With PBEsol, we obtain for BaCu2P2 in P4/nmm, no. 129 a volume of 17.4 Å³ per atom.